First-principles data

1. Si(111)–OH at 100% coverage of the Si atop sites, band of the Si-O stretch of OH bonded to Si (mixed with the motion of the slab's own bonds; one mode per cell), 1.2 nm² cell: r2SCAN+rVV10 (remark: an idealized termination) harmonic frequency 858 cm⁻¹, ν̃_harm with H replaced by ²H 855 cm⁻¹
2. α-cristobalite SiO2(101) with 4.9 single silanols per nm², gain peak (mostly the O-H stretch of hydrogen-bonded OH bonded to Si; the higher in wavenumber of 2 such) in the infrared difference spectrum (after less before, reacting groups only, field normal to the surface, 20 cm-1 line width) of the step O-H* + Hf(OMe)4 → O-Hf(OMe)3* + MeOH, 1.6 nm² cell: r2SCAN+rVV10 (remark: such values missed their lab check in r2SCAN+rVV10; the product may have lower forms) harmonic frequency 3368 cm⁻¹